Compound; Symmetry; Method; Remark; Formation energy [eV atom⁻¹]
Mn5Pd intermetallic; P-62m; RPA@r2SCAN; -; 0.03
URh2Si2 (uranium rhodium silicide); I4/mmm; PET-OMat-S (machine-learned potential); -; -0.82
Mg2CdSn2S5 (magnesium cadmium tin sulfide); R3m; WC; doubtful: it includes the strain energy of another functional's geometry; -1.00
Sn2Ge2SeTe3; Cm; WC; doubtful: it includes the strain energy of another functional's geometry; -0.22
Fe2PtPd intermetallic; Pmmm; N12; doubtful: it includes the strain energy of another functional's geometry; -0.09
LaScSb (lanthanum scandium antimonide); I4/mmm; N12; -; -0.90
Rh2CuAl intermetallic; P2/m; MACE-MPA-0 (machine-learned potential); -; -0.40
HfTa3Si2C6; P3m1; MS-PBEl; -; 0.03